Crystal & Symmetry & Method & Calculated density [g/cc] & experimental value \\
\hline
CoO$_3$Sr & #33 & r2SCAN+U & 5.31 & CoO3Sr (perovskite, Pm-3m): density 5.605 g/cm³ (from unit-cell volume) \\
BiWSbO6 & C2 & r2SCAN meta-GGA & 7.97 & - \\